## 1T-TiSe2 [P-3m1]
PBE+rVV10L results
electronic DOS in a window of about ±0.2 eV centered on the Fermi energy: 0.315 states/eV per atom
⟨vF⟩: 4.237 10⁵ m/s